DFT results

Crystal, Space group, Theory, Result
Rb3Tl4Cl8, "C2/m, no. 12", r2SCAN+rVV10, d_NN(Tl–Cl) 2.84 Å; d_NN(Rb–Cl) 3.21 Å
RbSbSe2, P-1, r2SCAN+rVV10, shear modulus μ 10.5 GPa; modulus of elasticity 26.7 GPa; Poisson coefficient 0.27; density ρ 4.67 g/cm3; bulk modulus of elasticity 18.9 GPa; universal elastic anisotropy (A_U) 1.0
Na3Ag3As2, R-3m, r2SCAN meta-GGA, energy above the ground-state hull 16 meV/atom; cohesive energy (E_coh) 2.55 eV/atom; density ρ 4.85 g/cm3
Sr2CaInN, "P4/mmm, no. 123", r2SCAN+rVV10, shear modulus μ 32.0 GPa; modulus of elasticity 77.9 GPa; Poisson coefficient 0.22; density ρ 4.19 g/cm3; bulk modulus of elasticity 45.4 GPa; universal elastic anisotropy (A_U) 0.16
Sr4AgAu3, "Pmm2, no. 25", r2SCAN meta-GGA, elastic modulus c11 54.9 GPa; elastic modulus c12 32.3 GPa; elastic modulus c13 25.8 GPa; elastic modulus c22 62.3 GPa; elastic modulus c23 30.0 GPa; elastic modulus c33 60.9 GPa
CoNi6Pd, "P4/mmm, no. 123", r2SCAN meta-GGA, cell volume per atom 11.2 A^3/atom
KTlSn2Br6, "R3, no. 146", r2SCAN+SOC, r2SCAN band gap with spin-orbit coupling 2.64 eV
Y4CoAg3, "P4/mmm, no. 123", r2SCAN meta-GGA, reflectance at 450 nm 39 %; reflectance at 550 nm 40 %; reflectance at 633 nm 43 %; reflectance at 650 nm 44 %
Na3AgNp3S8, "R-3m, no. 166", r2SCAN meta-GGA, cell volume per atom 23.9 A^3/atom
ScNb4C4, "I4/m, no. 87", r2SCAN meta-GGA, mean net atomic charge of Sc from Bader analysis 1.57 e; mean net atomic charge of Nb from Bader analysis 1.52 e; mean net atomic charge of C from Bader analysis -1.91 e
Rb4IO6, "R-3c, no. 167", r2SCAN meta-GGA, mean Bader atomic volume of rubidium 26.8 Å3; mean Bader atomic volume of iodine 8.4 Å3; mean Bader atomic volume of oxygen 17.0 Å3
Sr2Hf7O16, "R-3, no. 148", r2SCAN+SOC, spin splitting ΔE_VB 0.00 meV; spin-splitting coefficient α_VB 0.00 eV Å; SOC-induced conduction-band spin splitting 0.00 meV; coefficient α of the linear-in-k spin splitting in the conduction band 0.00 eV Å